{"formula": "MoP (10-11) [P-6m2]/Cu2CdSiSe4 (110) [Pmn21]", "xc": "r²SCAN+rVV10 with HSE06 band edges", "remark": "this method failed a lab check: a barrier's change between two metals on one substrate", "barrier height Φ_Bn [eV]": 0.276, "barrier height Φ_Bp [eV]": 1.30}